Calculated properties

[r2SCAN+rVV10] PaS₄I (space group P2₁/m): ΔHf = -1.03 eV per atom
[r²SCAN] Nb₃SeS₃ (space group P6₃/m): Drude plasma frequency = 1.60 eV, RMS Fermi velocity = 2.08 ×10⁵ m/s, product of electrical resistivity ρ and carrier mean free path λ = 45.0 ×10⁻¹⁶ Ω m², min. plasma freq. = 0.76 eV, highest plasma frequency ωp in any direction = 2.55 eV, electrical resistivity times electron mean free path (ρ·λ) for transport along the best axis = 19.0 ×10⁻¹⁶ Ω m²
[r²SCAN] HfZrCSe (space group P-6m2): electric field gradient Vzz at Hf = 6.60 ×10²¹ V/m², EFG asymmetry parameter η at the Hf site = 0.00, size of the Hf NMR quadrupolar coupling CQ = 538 MHz, highest Hf NQR frequency = 115 MHz, electric field gradient Vzz at Zr = 1.35 ×10²¹ V/m², EFG asymmetry parameter η at the Zr site = 0.00
[r2SCAN+U] Ca₃ZnMnO₆ (space group R3̄c): ΔHf = -2.69 eV per atom
[r2SCAN+rVV10] PdTe₂ (palladium ditelluride) (space group C2/m): Pd 4d PDOS at EF (states/eV/Pd atom) = 0.35, Te 5s PDOS at EF (states/eV/Te atom) = 0.036, Te 5p PDOS at EF (states/eV/Te atom) = 0.47
[r2SCAN+rVV10] CuPdS₆ (space group P1̄): theoretical energy gap = 0.00 eV
[r2SCAN+rVV10] Cs2TaSeBr5 (space group I4mm): size of the Ta NMR quadrupolar coupling CQ = 1550 MHz, highest Ta NQR frequency = 332 MHz, electric field gradient Vzz at Se = -12.5 ×10²¹ V/m², EFG asymmetry parameter η at the Se site = 0.00
[r²SCAN] LaYPtCu (space group Amm2): absorptive part of the interband relative permittivity at 3 eV = 9.8, absorptive part of the interband relative permittivity at 5 eV = 7.5